Simulation summary

InGa3PSbAs2 (#25) / HSE06 / volume 25.0 Å³ per atom
PdAu2InSb (#156), in the PdNi2InSb lattice / HSE06 / lowest optical phonon at the zone centre (negative if imaginary) 100.1 cm⁻¹
MgZn2S2Se (#119) / LDA / elastic constant C33 96.38 GPa / elastic constant C44 33.33 GPa / Poisson's ratio (Hill average) 0.359 / longitudinal speed of sound in a polycrystal 5.250 km/s / transverse speed of sound in a polycrystal 2.460 km/s / elastic Debye temperature 300.1 K
AuPd2Sn2Sb (#166) / rMS-RPBEl / calculated band gap 0.00 eV